DFT results

CaF2-type cobalt disilicide, sodium-for-silicon substitution, 1 in 16 | hybrid DFT (HSE06) | near-Fermi-level density of states (DOS, window half-width ≈ 0.4 eV): 0.301 states/eV per atom
La₃Ni₂N₃P₂ (I4/mmm), neutral nitrogen vacancy (next to 6 La), 50-atom cell, from the pure elements | r²SCAN+rVV10 | energy of formation: 2.97 eV
PdCu₂Au₄ (P4/mmm) | optPBE-vdW | calculated bandgap energy: 0.00 eV
Ir₅ZnAl₄ (P4/mmm), (101) face, 11.7 Å film | r²SCAN+D3(BJ) | E_vac − EF: 4.00 eV
ordered Ba₀.₅Ca₀.₅AuAs (P-3m1), neutral interstitial barium, 24-atom cell, from the pure elements | MACE-MPA-0 (machine-learned potential) (remark: doubtful: a label or description may not fit the structure that was computed) | energy of formation: 2.03 eV
Sr₂Ni₃, (110)-oriented film, about 9 Å thick, with La for the outermost Sr | hybrid DFT (HSE06) | E_vac − EF: 2.93 eV
Cd6S2SeTe3 (Cm) | sX-LDA | calculated widest gap in the density of states around EF: 0.923 eV | calculated energy separation between the highest filled and lowest empty states: 0.923 eV
potassium tin tribromide (KSnBr₃) (Cmcm), (100) face, 8.6 Å film | HISS | ionization potential (IP): 5.61 eV
Al₂GaN₃ (Immm) | DFT (r2SCAN) | mass per unit volume: 5.315 g cm⁻³ | average nearest-neighbor distance: 2.025 Å | average distance from N to its 6 nearest neighbors: 2.051 Å
LaScP₂, (11-20)-oriented film, about 12 Å thick (on the ordered crystal's own axes), with Lu for the outermost La | DFT (r2SCAN) | E_vac − EF: 4.14 eV
A15 Nb3Al (Pm-3n), Ti substituting for Nb, 1 in 24 | BEEF-vdW (remark: doubtful: it includes the strain energy of another functional's geometry) | substitution energy E_sub: -0.08 eV
Ruddlesden-Popper Ba2SnO4 (I4/mmm), Cu substituting for Sn, 1 in 5 | DFT (r2SCAN) | calculated widest gap in the density of states around EF: 2.742 eV | calculated energy separation between the highest filled and lowest empty states: 0.537 eV